DFT results

compound	symmetry	method	atomic volume [Å^3/atom]
ThSnO₃	P4/nmm	r2SCAN+rVV10	15.8
Ag₂HgI₃Cl	P1	r2SCAN meta-GGA	36.0
Cu5Te2Br	Pnma	r2SCAN meta-GGA	19.3
HfTi₂Te	P4/mmm	r2SCAN meta-GGA	19.1